vdW-DF2 predicts that TiMo3SSe7 (space group Pm, monoclinic) has a density of states within about 0.4 eV of the Fermi level of 0.444 states/eV per atom.
SevenNet-l3i5 (machine-learned potential) gives IrAg7 (space group Fm-3m, cubic) (with the lattice vectors of IrPd7) a shear modulus (Hill average) of 47.15 GPa, a Young's modulus (Hill average) of 131.2 GPa, an elastic constant C11 of 229.7 GPa, an elastic constant C12 of 187.7 GPa, an elastic constant C44 of 80.31 GPa and a Poisson's ratio (Hill average) of 0.392.
PBEsol gives Mg2Y6N (space group Fm-3m, cubic) (-2.4% (001) biaxial strain) a volume of 25 Å³/atom.
PBEsol gives Mg3Ga2O6 (space group R3m, rhombohedral) (remark: doubtful) a hole mass (harmonic mean over directions) of 2.636 m_e.
PBEsol gives Li2CsAsI6 (space group R-3, rhombohedral) a lowest optical phonon at the zone centre (negative if imaginary) of 30.52 cm⁻¹.
PBE gives Mn5CuBi3 (space group P63/mcm, hexagonal) a lattice constant a of 8.317 Å and a lattice constant c of 5.552 Å.
LDA gives C7H4BrNSe (space group P21, monoclinic) (remark: doubtful: it includes the strain energy of another functional's geometry) an energy of formation of 0.1 eV/atom.
SevenNet-0 (machine-learned potential) predicts that TaRuCuPt (space group Pmmm, orthorhombic) (remark: doubtful: it relaxed to a cell whose proportions differ from the given one's by over 8%; without LO-TO splitting) has a top optical phonon of 196 cm-1.
r²SCAN+D3(BJ) gives 4H(a)-TaSe2 (+4.5% (0001) biaxial strain) a density of states within about 0.4 eV of the Fermi level of 0.703 states/eV per atom, an energy relative to the unstrained cell of 56.42 meV/atom and a mean in-plane stress, positive in tension of 8.513 GPa.
SCAN predicts that Al3B2As5 (space group I-4m2, tetragonal) has a mean electron mass of 0.35 m_e.
PBEsol gives NbCo (space group P2/m, monoclinic) a reflectance at 589 nm of 61.66 %, a refractive index at 589 nm of 3.548, an extinction coefficient at 589 nm of 4.041, a refractive index at 193 nm of 0.865 and an extinction coefficient at 193 nm of 2.692.
PET-OMAD-S+D3(BJ) (machine-learned potential) gives InGa2Te3 (space group C2/m, monoclinic) a bulk modulus of 31 GPa.
LDA gives 2H-AlP a mean electron mass of 0.31 m_e.
PBEsol predicts that SrCd2Cl6 (space group C2/m, monoclinic) (remark: doubtful) has a hole mass (harmonic mean over directions) of 2.197 m_e.
LDA predicts that C6Cl4O6Ru2 (space group C2/m, monoclinic) (external pressure of 2 GPa) has a mean electron mass of 2.14 m_e.
LDA predicts that Pb6Mg2TeSSe6 (space group I4mm) has a computed smallest direct gap of 0.255 eV.